Simulation summary

Task: estimate the transition-state theory on optB88-vdW//r2SCAN+rVV10 (no better than guessing on published processes) result for the initial uptake of tetraisopropoxohafnium after the inhibitor aniline (100 Pa; a layer with a one-molecule gap in each cell wherever it stays) on bare Cu(111) versus amorphous SiO2 with 4.1 OH per nm² (precursor at 10 Pa) (remark: r2SCAN+rVV10 missed its lab check on sticking probabilities; first steps on ideal surfaces, not a film's selectivity; one patch of a glass that a learned potential made; the limits are for a further step that takes 1 s or no time; the slab has a lower form; this approach missed its lab check on selectivity; uptake on Cu(111) is rough).
Answer: lower bound on log10 of the ratio of uptake rates, Cu(111) to SiO₂, at 250 °C -1.0, lower bound on log10 of the ratio of uptake rates, Cu(111) to SiO₂, at 350 °C -2.1, upper limit of log10 of the uptake rate on Cu(111) over that on SiO₂ at 250 °C 0.0 and upper limit of log10 of the uptake rate on Cu(111) over that on SiO₂ at 350 °C -0.1